cyclo[C(C)CCHCHCH](ads) → CCHCHCHCC(ads) on Ru(0001) | harmonic transition-state theory on rev-vdW-DF2 (remark: this method missed its lab check on barriers) | decadic logarithm of the forward rate coefficient in s⁻¹ at 200 °C 5.7 | decadic logarithm of the forward rate coefficient in s⁻¹ at 300 °C 7.2 | decadic logarithm of the forward rate coefficient in s⁻¹ at 400 °C 8.3 | log10 of the reverse rate coefficient in s⁻¹ at 300 °C 3.0
the reaction SiN* → N* + Si* on Al/Ir-terminated IrAl(110) | optB88-vdW//rev-vdW-DF2 (remark: the same calculation in rev-vdW-DF2 missed its lab check) | forward activation barrier from the adsorbed reactant 0.71 eV